First-principles data

1. InAl3As3P (Amm2), +4.5% shear strain between [100] and [001]: r²SCAN median optical transition energy E_med 4.712 eV, energy difference ΔE with respect to the unstrained lattice 7.876 meV per atom, σ_shear 2.383 GPa
2. CdBi2S4 (R-3m), -1.5% strain applied along the [1-100] axis: PBEsol+D3(BJ) electron effective mass m* 0.17 m_0
3. Cs2Rh2NiS4 (Cmme), -1.6% biaxial strain in the (001) plane: HSE06 theoretical lowest direct bandgap 0.668 eV
4. CuNiO2 (Pmmm), -1% strain applied along the [010] axis: PET-OMat-S (machine-learned potential) cell volume per atom 11 Å3/atom
5. Zr2FeRh (Cmmm): MACE-MPA-0 (machine-learned potential) incompressibility 140 GPa
6. Cu2AlBS4 (Aem2): revTPSS (remark: doubtful: it includes the strain energy of another functional's geometry) heat of formation -0.5 eV/atom
7. Ga2Sn4BiAs (P1): r²SCAN average DOS within approximately ±0.4 eV of the Fermi level 0.144 states/eV per atom, shear modulus (VRH average) 23.67 GPa, Hill-averaged Young's modulus 60.44 GPa, highest Γ-point phonon frequency of the simulation cell 229.1 cm^-1, relative energy vs. I-4 ordering 7.538 meV per atom, polycrystalline Poisson's ratio ν (Hill average) 0.277
8. Hf2Mn3Ga (R-3m): r²SCAN unit-cell parameter a 4.873 angstrom, c-axis length 12.49 angstrom, ρ 11.47 g/cm3, average nearest-neighbor distance 2.588 angstrom, minimum first-shell coordination distance d_min of Ga 2.513 angstrom, maximum first-shell bond length around gallium 2.513 angstrom
9. Ba3Hf2S7 (I4/mmm): MS1 theoretical band gap 1.0 eV
10. AgIn3 (Pmmn): PBEsol average DOS within approximately ±0.2 eV of the Fermi level 0.386 states/eV per atom
11. Gd3Si2 (P4/mbm): PBEsol isotropic aggregate VS 2.492 km/s, Debye temperature ΘD from the average sound velocity 287.9 K
12. C6H14P4O4Te2 (P-1): LDA electron effective mass m* 0.78 m_0